Simulation summary

- monoclinic ZrPt₂Ge₃ (space group #6): DFT (PBEsol) energy of formation -0.4 eV per atom
- tetragonal Ca₄MgAg (space group #123): DFT (PBEsol) energy of formation -0.1 eV per atom
- rhombohedral CdTlN₃O₆ (space group #146): r2SCAN meta-GGA energy of formation -0.5 eV per atom
- hexagonal CsAgTe (space group #194): r2SCAN meta-GGA energy of formation -0.8 eV per atom
- CaAgO2 (space group P4/mmm): MACE-MPA-0 (machine-learned potential) energy of formation -1.6 eV per atom
- orthorhombic MgHg₃O₄ (space group #63): DFT (PBEsol) energy of formation -0.8 eV per atom
- tetragonal LaRuNAs (space group #129): HSE06 hybrid DFT energy of formation -1.0 eV per atom
- LaNbO4 (space group F-43m): r2SCAN+D3(BJ)-ATM energy of formation -3.1 eV per atom
- trigonal HfTaPtSe₆ (space group #156): rVV10 energy of formation -0.8 eV per atom
- WCo3Al2 (space group P4/mmm): PET-OMat-S (machine-learned potential) energy of formation -0.4 eV per atom
- rhombohedral Re₂SSeTe₂ (space group #160): DFT (PBEsol) (remark: doubtful: it includes the strain energy of another functional's geometry) energy of formation 0.1 eV per atom
- tetragonal Li₂TlGaTe₄ (space group #82): SOGGA (remark: doubtful: it includes the strain energy of another functional's geometry) energy of formation -0.4 eV per atom